Simulation summary

SnS [P21/m], Te substituting for S, 1 in 16 by r²SCAN (remark: doubtful: it includes the strain energy of another functional's geometry) → substitution energy 0.7 eV
Ga4Al3N3P4 [Cm], C substituting for N (next to 4 Al), 1 in 9 by LDA (remark: doubtful: it includes the strain energy of another functional's geometry) → substitution energy 2.8 eV
VNiP [P6̄2m], copper-on-nickel substitution, substituted fraction x = 1/9 by rev-vdW-DF2 (remark: doubtful: it includes the strain energy of another functional's geometry) → substitution energy 1.1 eV
Sn2Si9C [P3m1], P substituting for Si (site 6 of 9), 1 in 27 by MACE-MPA-0 (machine-learned potential) → substitution energy 0.0 eV
La₂PdAl₂ [C2/m], nickel-on-aluminum substitution (4-fold site), substituted fraction x = 1/12 by HSE → substitution energy 0.7 eV
ordered In₀.₅Al₀.₅P [Pm], lead-on-indium substitution (site 3 of 3), substituted fraction x = 1/6 by r2SCAN+rVV10 → substitution energy 1.7 eV
Pd7SnP2Te2 [I4/mmm], Cl substituting for Te, 1 in 4 by r²SCAN → substitution energy 0.0 eV
MgLa₂YO [P4/mmm], fluorine-on-oxygen substitution, substituted fraction x = 1/6 by HSE → substitution energy 0.9 eV
CsK2ScP2O8 [P-3m1], Sr substituting for K, 1 in 4 by rev-vdW-DF2 (remark: doubtful: it includes the strain energy of another functional's geometry) → substitution energy 0.8 eV
Ba₃SiO₅ [P4̄3m], antimony-on-silicon substitution, substituted fraction x = 1/4 by AM05 (remark: doubtful: it includes the strain energy of another functional's geometry) → substitution energy 6.9 eV
WMo3Se7Te [P3m1], In substituting for W, 1 in 4 by PET-OMat-S+D3(BJ) (machine-learned potential) → substitution energy 3.6 eV
Pt₇Ni [Fm3̄m], silver-on-nickel substitution, substituted fraction x = 1/4 by r2SCAN+rVV10 → substitution energy 0.0 eV
RbUCuS₃ [Cmcm], phosphorus-on-sulfur substitution (5-fold site), substituted fraction x = 1/18 by GGA-PBEsol → substitution energy 1.5 eV
CuCoGaO₄ [Imma], lead-on-cobalt substitution, substituted fraction x = 1/4 by GGA-PBEsol (remark: not the ground state; doubtful: the cell isn't fully relaxed) → substitution energy 0.3 eV
Pd₂AuZn [P4/mmm], mercury-on-gold substitution, substituted fraction x = 1/8 by PET-OMat-S (machine-learned potential) → substitution energy -0.1 eV
Cu₃AsSe₄ [I4̄2m], tungsten-on-copper substitution (site 2 of 2), substituted fraction x = 1/12 by MACE-MPA-0 (machine-learned potential) → substitution energy 0.7 eV